When LaNi2Zn3 (P6/mmm) is calculated with r2SCAN, the density is 7.79 g/cm³, the energy above competing phases is -4 meV/atom, the cohesive energy is 3.31 eV/atom and the states at Fermi level is 0.68 per eV per atom.